DFT results

oxygen vacancy in a metal-insulator-metal structure with amorphous SiO2 and Pt(111) electrodes, 10.5 Å from the electrode's outer plane at interface 2, in the amorphous SiO2, at a site bonded to 2 Si, 9.9×10¹³ per cm² / LAK (remark: one site in one model; run without spin; not checked against measurements) / formation energy at the electrode's Fermi level (against O2 molecules): 5.69 eV / scavenging energy to move this site's O into the electrode (negative if favourable) (between the electrode's inner atoms): 6.24 eV / energy to move this site's O to the nearer interface (negative if favourable): 4.55 eV
Al(N(CH3)2) adsorbed on Al-terminated θ-CuAl2(001) / rev-vdW-DF2 / net Bader charge on the adsorbate: -0.25 e / work function change on adsorption (one adsorbate per 1.46 nm²): -0.31 eV / highest harmonic wavenumber of the adsorbate: 2996 cm-1
Cl_1 on clean AlN(10-10) / r2SCAN+rVV10 / distance to the nearest Al atom (at its lowest site): 2.13 Å / height above the clean surface's outermost atom (at its lowest site): 2.19 Å / Bader charge (at its lowest site): -0.83 e / magnitude of its Hirshfeld spin moment (at its lowest site): 0.04 μB
pseudomorphic Au on TiN(111) with a full monolayer of O on the next N sites, 1 monolayer / r2SCAN+rVV10 (remark: an idealized termination) / work function: 5.81 eV / shortest distance from the first layer to substrate O: 3.37 Å / Bader charge per atom of the first layer: 0.02 e / magnitude of the top layer's Hirshfeld spin moment per atom: 0.00 μB / top layer's d-band centre relative to the Fermi level: -2.56 eV